DFT results

Compound & Symmetry & Case & Theory & Remark & Magnetic moment per atom [μB per atom] \\
\hline
triuranium octaoxide & Cmmm & +2.25% (010) biaxial strain & DFT-r2SCAN & - & 0.18 \\
HfZrV2S4Se4 & C2/m & - & r2SCAN+rVV10 & - & 0.18 \\
LiLa$_{2}$FeO$_{6}$ & R$\bar{3}$ & +0.75% uniaxial strain parallel to [0001] & DFT-PBEsol & not the ground state & 0.30 \\
Ti$_{5}$Co$_{4}$Pt & P4/mmm & - & v2-sregTM & doubtful & 0.34 \\
Mo3Pt3Co2 & Pmm2 & +1.5% shear strain between [001] and [100] & DFT-PBEsol & - & 0.36 \\
NdNiAl$_{2}$ & Cmcm & [001] axis strained by +2%, remaining dimensions unchanged & DFT-PBEsol & - & 0.92 \\
Mn$_{3}$Pt & Pm$\bar{3}$m & parallel spin alignment & r2SCAN+SOC & doubtful & 2.40 \\
KNaMnCl$_{6}$ & C2 & up-up-down spin configuration & DFT-r2SCAN & - & 0.11 \\
Mn4SnSb3 & P-6m2 & spins up-up-down & DFT-PBEsol & - & 0.46 \\
Mn$_{2}$Au$_{3}$ & I4/mmm & +3% biaxial (001) strain at constant perpendicular cell length & DFT (LDA) & - & 1.59 \\
CoPd5 & Cmmm & at 2.5 GPa & DFT-r2SCAN & - & 0.64 \\
Cd$_{6}$Co & R$\bar{3}$ & - & DFT-HSE06 & - & 0.29 \\
MnAu$_{6}$Cd & C2/m & - & WC & - & 0.52 \\
RbTiBr$_{3}$ & P6$_{3}$/mmc & - & DFT-HSE06 & doubtful: the k-mesh, or the interpolation on it, may be too coarse & 0.20 \\
RhCo6Pt & P-6m2 & - & DFT-PBEsol & - & 1.40 \\
TiGaO$_{3}$ & R3c & - & r2SCAN+SOC & - & 0.20 \\
Ir5CoAl4 & P4/mmm & - & DFT-r2SCAN & doubtful: the run may have ended in a false, metastable or unconverged electronic or spin state & 0.29 \\
FePd5Sb & P4/mmm & -0.75% uniaxial strain along [110] & DFT-HSE06 & - & 0.00 \\
MoAg2 & Immm & - & WC & doubtful & 0.33 \\
Nb$_{2}$RuIrO$_{8}$ & Imm2 & +1.5% (001) biaxial strain & AM05 & - & 0.07 \\
Mn$_{5}$B$_{2}$Ga & I4/mcm & with the lattice vectors of Mn$_{5}$B$_{2}$Si & DFT-PBEsol & - & 0.76 \\
KYFeCl6 & P312 & - & DFT-HSE06 & - & 0.44 \\
Sc$_{4}$MoIr$_{3}$ & I4/mmm & - & DFT-HSE06 & doubtful & 0.33 \\
CrPd$_{6}$Au$_{2}$ & C2/m & - & DFT-PBEsol & - & 0.36 \\
FeCo$_{3}$Ge & Cmcm & at a pressure of 2 GPa & DFT-HSE06 & - & 1.60 \\
EuAg2Si2 & I4/mmm & - & OFR2 & - & 1.35 \\
thortveitite-type manganese pyrovanadate & - & -0.8% (001) biaxial strain & r2SCAN+SOC & - & 0.91 \\
Fe$_{6}$IrSi & R$\bar{3}$m & - & WC & - & 1.78 \\
AcFeO6Br & P312 & on the lattice of AcFeO6I & DFT-HSE06 & doubtful & 0.22 \\
HfMnIr$_{2}$Co$_{2}$Ga$_{2}$ & P$\bar{4}$m2 & - & DFT (LDA) & - & 0.57 \\
Pu$_{3}$Cd & P4mm & - & DFT-HSE06 & - & 0.00 \\
MnNi$_{5}$Al & P4/mmm & - & DFT-r2SCAN & not the ground state & 0.14 \\